RhCu3H in C2/m by DFT-r2SCAN => shear modulus 60 GPa, modulus of elasticity in tension 162 GPa
Ru6PdPt6Cu3Au5 in Cm by DFT-r2SCAN => shear modulus 64 GPa, modulus of elasticity in tension 174 GPa
K3Na3Bi7Te14 in Pm by r²SCAN+rVV10 => shear modulus 16 GPa, modulus of elasticity in tension 41 GPa
KSc4Zr4Nb2C9F2 in R-3m by r²SCAN+rVV10 => shear modulus 107 GPa, modulus of elasticity in tension 266 GPa